DFT results

## Ca-Ti co-doped wurtzite AlN with 8.33% Ca and 8.33% Ti on the cation sites, Al40Ca4Ti4N48 SQS (one configuration), (0001) film strained biaxially by -2%, homogeneous +P to -P or reverse switching through the layered hexagonal structure
LDA results
remark: not checked against measurements
ferroelectric switching barrier: 486.5 meV per formula unit
ΔE between final and initial polarization states, E_final − E_initial, with dopants kept on their original sites: 13.4 meV per formula unit
half of the polarisation reversal 2P_s along the c-axis: 138.1 μC/cm²

## Mg-Zr co-doped wurtzite AlN with 8.33% Mg and 8.33% Zr on the cation sites, Al40Mg4Zr4N48 SQS (one configuration), (0001) film strained biaxially by -3%, homogeneous +P to -P or reverse switching through the layered hexagonal structure
r2SCAN results
remark: not checked against measurements
ferroelectric switching barrier: 555.8 meV per formula unit
ΔE between final and initial polarization states, E_final − E_initial, with dopants kept on their original sites: 6.7 meV per formula unit
half of the polarisation reversal 2P_s along the c-axis: 140.0 μC/cm²

## ZrO2, polar orthorhombic Pca21 structure, O sublattice 1.56% vacant with no charge compensation, (001) film strained 0% biaxially, Zr32O63 model cell, polarization reversed uniformly by way of the tetragonal structure
r2SCAN results
remark: not checked against measurements
ferroelectric switching barrier: 41.2 meV per formula unit
ΔE between final and initial polarization states, E_final − E_initial, with dopants kept on their original sites: 0.0 meV per formula unit
half of the polarisation reversal 2P_s along the c-axis: 52.4 μC/cm²

## polar orthorhombic (Pca21) HfO2 with Ho on 6.25% of the cation sites and compensating vacancies on 1.56% of the O sites, stress-free, one quasi-random Hf30Ho2O63 cell, uniform polarization reversal through the tetragonal structure
r2SCAN results
remark: not checked against measurements; the tetragonal structure is distorted
ferroelectric switching barrier: 66.3 meV per formula unit
ΔE between final and initial polarization states, E_final − E_initial, with dopants kept on their original sites: 17.2 meV per formula unit
half of the polarisation reversal 2P_s along the c-axis: 47.6 μC/cm²

## wurtzite GaN alloyed with Lu at 33.3% of the cation sites, Ga32Lu16N48 SQS (one configuration), (0001) film strained biaxially by +3%, homogeneous +P to -P or reverse switching through the layered hexagonal structure
HSE06 on r2SCAN+rVV10 geometries results
remark: not checked against measurements
ferroelectric switching barrier: 232.6 meV per formula unit

## Mg-Ti co-doped wurtzite AlN with 16.7% Mg and 16.7% Ti on the cation sites, (0001) film, in-plane biaxial strain -1%, a single quasi-random Al32Mg8Ti8N48 configuration, best (lowest) unconstrained path found for reversing P in 48 f.u.
r2SCAN+rVV10 results
remark: not checked against measurements
ferroelectric switching barrier: 74.2 meV per formula unit

## polar Pca2₁ ZrO2 with cation-site Al and anion-site H fractions of 3.12% and 1.56% respectively, σ = 0, Zr31AlO63H SQS (one configuration), homogeneous P reversal through P4_2/nmc
r2SCAN+rVV10 results
remark: not checked against measurements
ferroelectric switching barrier: 37.3 meV per formula unit
ΔE between final and initial polarization states, E_final − E_initial, with dopants kept on their original sites: 14.8 meV per formula unit
half of the polarisation reversal 2P_s along the c-axis: 51.0 μC/cm²

## Hf0.5Zr0.5O2:(Ba,Nb) in the polar Pca2₁ phase, on 6.25% and 12.5% of cation sites respectively, cell relaxed to zero stress, single Hf13Zr13Nb4Ba2O64 SQS, all units switched together through Pbcm, oxygen penetrating the cation planes
r2SCAN+rVV10 results
remark: not checked against measurements
ferroelectric switching barrier: 81.6 meV per formula unit
ΔE between final and initial polarization states, E_final − E_initial, with dopants kept on their original sites: 1.8 meV per formula unit
half of the polarisation reversal 2P_s along the c-axis: 63.0 μC/cm²

## In-Gd co-doped wurtzite AlN with 8.33% In and 8.33% Gd on the cation sites, zero stress, single Al40In4Gd4N48 SQS, homogeneous polarization switching via the nonpolar h-BN-like phase
LDA results
remark: not checked against measurements
ferroelectric switching barrier: 240.6 meV per formula unit
ΔE between final and initial polarization states, E_final − E_initial, with dopants kept on their original sites: 4.6 meV per formula unit
half of the polarisation reversal 2P_s along the c-axis: 127.0 μC/cm²

## polar orthorhombic (Pca21) ZrO2 with Ba on 6.25% of the cation sites and Ta on 12.5% of the cation sites, stress-free, one quasi-random Zr26Ta4Ba2O64 cell, lowest unconstrained path found for polarization reversal in 32 formula units
r2SCAN results
remark: not checked against measurements
ferroelectric switching barrier: 0.5 meV per formula unit

## Zn-Zr co-doped wurtzite AlN with 16.7% Zn and 16.7% Zr on the cation sites, (0001) film, in-plane biaxial strain -3%, a single quasi-random Al32Zn8Zr8N48 configuration, best (lowest) unconstrained path found for reversing P in 48 f.u.
r2SCAN results
remark: not checked against measurements
ferroelectric switching barrier: 59.7 meV per formula unit

## Pca2₁ HfO2 with 3.12% Be on cation sites, compensated by vacancies on 1.56% of O sites, (111)-oriented film at -2% epitaxial strain, biaxial, one Hf31BeO63 special quasirandom structure, uniform switching in which polar layers become spacers and vice versa
HSE06 on r2SCAN+rVV10 geometries results
remark: not checked against measurements
ferroelectric switching barrier: 40.8 meV per formula unit